harmonic transition-state theory on optB88-vdW//rev-vdW-DF2 run on reaction Ir(EtCp)(chd)* → Ir(cyclo[C(CHCH3)CHCHCHCH])(chd)* + H* on Ir(111) precovered with 1.2 (EtCp) per nm², 1.61 nm² cell, chd: 1,3-cyclohexadiene (remark: the same calculation in rev-vdW-DF2 missed its lab check on clean surfaces' barriers; may be too fast, as any rise to the separated fragments isn't counted) finished: log₁₀ of the forward rate constant kf (s⁻¹) at 200 °C = 4.8, log₁₀ of the forward rate constant kf (s⁻¹) at 300 °C = 6.3, log₁₀ of the forward rate constant kf (s⁻¹) at 400 °C = 7.3